Calculated properties

According to r²SCAN+rVV10, LiRhPdZn (F-43m) has a density of states N(E) averaged over approximately EF ± 0.2 eV of 0.485 states/eV per atom and an average band velocity magnitude at EF of 5.849 10⁵ m/s. At the WC+SOC level, IrIn6 (P4/mmm) (remark: doubtful) shows a density of states N(E) averaged over approximately EF ± 0.2 eV of 0.508 states/eV per atom.